r²SCAN+rVV10 run on orthorhombic InS [Pnnm] finished: mean refractive index change per unit pressure = 88.97 10⁻³ per GPa, highest photoelastic stress coefficient = 41.13 per TPa, maximum M2 (longitudinal acoustic mode) = 399.77 10⁻¹⁵ s³/kg, Brillouin figure (n⁷p²/ρv)_max = 5102 10⁻⁹ m² s/kg
r²SCAN+rVV10 run on LiGeBr3 [R-3] finished: mean refractive index change per unit pressure = 130.70 10⁻³ per GPa, highest photoelastic stress coefficient = 82.57 per TPa, maximum M2 (longitudinal acoustic mode) = 436.8 10⁻¹⁵ s³/kg, Brillouin figure (n⁷p²/ρv)_max = 5357.7 10⁻⁹ m² s/kg
r²SCAN run on double perovskite Ba2InNbO6 finished: mean refractive index change per unit pressure = -0.94 10⁻³ per GPa, highest photoelastic stress coefficient = 2.61 per TPa, maximum M2 (longitudinal acoustic mode) = 0.44 10⁻¹⁵ s³/kg, Brillouin figure (n⁷p²/ρv)_max = 4.1 10⁻⁹ m² s/kg
r²SCAN+rVV10 run on BaSrTi2O6 [R3m] finished: mean refractive index change per unit pressure = 12.08 10⁻³ per GPa, highest photoelastic stress coefficient = 73.19 per TPa, maximum M2 (longitudinal acoustic mode) = 27.21 10⁻¹⁵ s³/kg, Brillouin figure (n⁷p²/ρv)_max = 1405 10⁻⁹ m² s/kg
r²SCAN run on SrZnSnSe4 [I222] finished: mean refractive index change per unit pressure = 39.66 10⁻³ per GPa, highest photoelastic stress coefficient = 25.23 per TPa, maximum M2 (longitudinal acoustic mode) = 69.86 10⁻¹⁵ s³/kg, Brillouin figure (n⁷p²/ρv)_max = 1700.4 10⁻⁹ m² s/kg
r²SCAN+rVV10 run on K2GeBr6 [I4/m] finished: mean refractive index change per unit pressure = 64.14 10⁻³ per GPa, highest photoelastic stress coefficient = 81.4 per TPa, maximum M2 (longitudinal acoustic mode) = 272.14 10⁻¹⁵ s³/kg, Brillouin figure (n⁷p²/ρv)_max = 1836.7 10⁻⁹ m² s/kg
r²SCAN+rVV10 run on NaAgTe [Pnma] finished: mean refractive index change per unit pressure = 4.24 10⁻³ per GPa, highest photoelastic stress coefficient = 56.52 per TPa, maximum M2 (longitudinal acoustic mode) = 8.47 10⁻¹⁵ s³/kg, Brillouin figure (n⁷p²/ρv)_max = 557 10⁻⁹ m² s/kg
r²SCAN+rVV10 run on CsVOF4 [P4] finished: mean refractive index change per unit pressure = 30.42 10⁻³ per GPa, highest photoelastic stress coefficient = 19.8 per TPa, maximum M2 (longitudinal acoustic mode) = 39.66 10⁻¹⁵ s³/kg, Brillouin figure (n⁷p²/ρv)_max = 199.7 10⁻⁹ m² s/kg
r²SCAN run on Ba2PCl [R-3m] finished: mean refractive index change per unit pressure = 33.06 10⁻³ per GPa, highest photoelastic stress coefficient = 16.53 per TPa, maximum M2 (longitudinal acoustic mode) = 70.15 10⁻¹⁵ s³/kg, Brillouin figure (n⁷p²/ρv)_max = 1139.5 10⁻⁹ m² s/kg
r²SCAN run on K2SiTe3 [P-1] finished: mean refractive index change per unit pressure = 110.07 10⁻³ per GPa, highest photoelastic stress coefficient = 90.5 per TPa, maximum M2 (longitudinal acoustic mode) = 398.08 10⁻¹⁵ s³/kg, Brillouin figure (n⁷p²/ρv)_max = 2291.8 10⁻⁹ m² s/kg
r²SCAN+rVV10 run on beta-HgCrO4 finished: mean refractive index change per unit pressure = 22.51 10⁻³ per GPa, highest photoelastic stress coefficient = 82.73 per TPa, maximum M2 (longitudinal acoustic mode) = 48.69 10⁻¹⁵ s³/kg
r²SCAN+rVV10 run on CaHSI [Ima2] finished: mean refractive index change per unit pressure = 41.59 10⁻³ per GPa, highest photoelastic stress coefficient = 6.86 per TPa, maximum M2 (longitudinal acoustic mode) = 42.6 10⁻¹⁵ s³/kg, Brillouin figure (n⁷p²/ρv)_max = 546.7 10⁻⁹ m² s/kg
r²SCAN run on CsCuO [Cmcm] finished: mean refractive index change per unit pressure = 43.24 10⁻³ per GPa, highest photoelastic stress coefficient = 87.45 per TPa, maximum M2 (longitudinal acoustic mode) = 404.55 10⁻¹⁵ s³/kg, Brillouin figure (n⁷p²/ρv)_max = 1280.2 10⁻⁹ m² s/kg
r²SCAN+rVV10 run on Rb3Cu3As2 [R-3m] finished: mean refractive index change per unit pressure = 39.94 10⁻³ per GPa, highest photoelastic stress coefficient = 88.1 per TPa, maximum M2 (longitudinal acoustic mode) = 137.46 10⁻¹⁵ s³/kg, Brillouin figure (n⁷p²/ρv)_max = 897.3 10⁻⁹ m² s/kg
r²SCAN+rVV10 run on cubic Na3PSe4 [I-43m] finished: mean refractive index change per unit pressure = 36.32 10⁻³ per GPa, maximum M2 (longitudinal acoustic mode) = 42.6 10⁻¹⁵ s³/kg, Brillouin figure (n⁷p²/ρv)_max = 681.8 10⁻⁹ m² s/kg
r²SCAN+rVV10 run on Cs3Sc2Cl9 [R-3c] finished: mean refractive index change per unit pressure = 36.36 10⁻³ per GPa, highest photoelastic stress coefficient = 7.4 per TPa, maximum M2 (longitudinal acoustic mode) = 22.98 10⁻¹⁵ s³/kg, Brillouin figure (n⁷p²/ρv)_max = 278.1 10⁻⁹ m² s/kg
r²SCAN+rVV10 run on LiScS2 [R-3m] finished: mean refractive index change per unit pressure = 15.22 10⁻³ per GPa, highest photoelastic stress coefficient = 6.45 per TPa, maximum M2 (longitudinal acoustic mode) = 14.9 10⁻¹⁵ s³/kg, Brillouin figure (n⁷p²/ρv)_max = 753 10⁻⁹ m² s/kg
r²SCAN+rVV10 run on Ba2Sr4N3H3 [C2/m] finished: mean refractive index change per unit pressure = 20.53 10⁻³ per GPa, highest photoelastic stress coefficient = 27.89 per TPa, maximum M2 (longitudinal acoustic mode) = 35.42 10⁻¹⁵ s³/kg, Brillouin figure (n⁷p²/ρv)_max = 1549 10⁻⁹ m² s/kg
r²SCAN+rVV10 run on LaPSeS3 [P21/c] finished: mean refractive index change per unit pressure = 41.59 10⁻³ per GPa, highest photoelastic stress coefficient = 21.18 per TPa, maximum M2 (longitudinal acoustic mode) = 98.76 10⁻¹⁵ s³/kg, Brillouin figure (n⁷p²/ρv)_max = 1797 10⁻⁹ m² s/kg
r²SCAN+rVV10 run on KNaAs2H4 [C2] finished: mean refractive index change per unit pressure = 45.98 10⁻³ per GPa, highest photoelastic stress coefficient = 49.2 per TPa, maximum M2 (longitudinal acoustic mode) = 112.34 10⁻¹⁵ s³/kg, Brillouin figure (n⁷p²/ρv)_max = 788 10⁻⁹ m² s/kg
r²SCAN+rVV10 run on RuCd2H6 [R-3] finished: mean refractive index change per unit pressure = 3.26 10⁻³ per GPa, highest photoelastic stress coefficient = 16.2 per TPa, maximum M2 (longitudinal acoustic mode) = 2.66 10⁻¹⁵ s³/kg, Brillouin figure (n⁷p²/ρv)_max = 109.7 10⁻⁹ m² s/kg
r²SCAN+rVV10 run on Ba2H3Cl [P-3m1] finished: mean refractive index change per unit pressure = 16.82 10⁻³ per GPa, highest photoelastic stress coefficient = 12.18 per TPa, maximum M2 (longitudinal acoustic mode) = 17.63 10⁻¹⁵ s³/kg, Brillouin figure (n⁷p²/ρv)_max = 256 10⁻⁹ m² s/kg
r²SCAN run on NaLi2PH2 [Pmc21] finished: mean refractive index change per unit pressure = 22.01 10⁻³ per GPa, highest photoelastic stress coefficient = 20.89 per TPa, maximum M2 (longitudinal acoustic mode) = 21.66 10⁻¹⁵ s³/kg, Brillouin figure (n⁷p²/ρv)_max = 1389.7 10⁻⁹ m² s/kg
r²SCAN run on CaSn2F6 [Pnnm] finished: mean refractive index change per unit pressure = 50.65 10⁻³ per GPa, maximum M2 (longitudinal acoustic mode) = 80.38 10⁻¹⁵ s³/kg, Brillouin figure (n⁷p²/ρv)_max = 467.3 10⁻⁹ m² s/kg